According to MS0, LaWB4 (Cmmm) (remark: doubtful: it includes the strain energy of another functional's geometry) has an energy of formation of -0.4 eV per atom.
According to r2SCAN, Cd4Zn6SeS3Te6 (Cm) has an energy of formation of -0.6 eV per atom.
According to PET-OMat-S+D3(BJ) (machine-learned potential), InGa2AsSb2 (Imm2) has an energy of formation of -0.1 eV per atom.
At the r²SCAN+rVV10 level, Ca2V3O8 (C2/m) (remark: doubtful: it includes the strain energy of another functional's geometry) shows an energy of formation of -3.0 eV per atom.
According to HSE06, Ba3Cu6Si2Ge (C2/m) has an energy of formation of -0.3 eV per atom.
According to r2SCAN, La2YLuO6 (P2_1/c) has an energy of formation of -3.8 eV per atom.
According to LDA, PdZn8 (I4/mmm) (remark: doubtful: it includes the strain energy of another functional's geometry) has an energy of formation of -0.1 eV per atom.
According to r2SCAN, Ca2Pd3Bi (R-3m) has an energy of formation of -0.7 eV per atom.